DFT results

* thermal ALD of Ir on Ir(111) using IrCl(CO)3 and CH3CH2OH, doses: 10 Pa for 2 s then 100 Pa for 10 s, with 5 s purges: a mean-field microkinetic model on optB88-vdW//rev-vdW-DF2 (worse than guessing on published processes) (remark: this model missed its lab check; the model has no sink for the precursor's carbon, so any that stays limits growth; unlimited, CVD-like growth from an endless supply of gas, with solid C favoured) net Ir growth per cycle (300 °C) 32 atoms/nm², net Ir growth per cycle (400 °C) 1600 atoms/nm²
* thermal atomic layer deposition of IrSi from sequential IrCl3 and SiH3Cl pulses on the silicon-terminated IrSi(011) surface (lattice parameters b < a < c), doses: 10 Pa for 2 s then 100 Pa for 10 s, with 5 s purges: a mean-field microkinetic model on optB88-vdW//rev-vdW-DF2 (worse than guessing on published processes) (remark: this model missed its lab check; growth from the precursor alone may be false; some by-products' volatility is assumed; saturation is unsure, as dense layers rebuild the surface; self-limited growth) net Ir growth per cycle (200 °C) 3.7 atoms/nm², net Si growth per cycle (200 °C) 3.9 atoms/nm²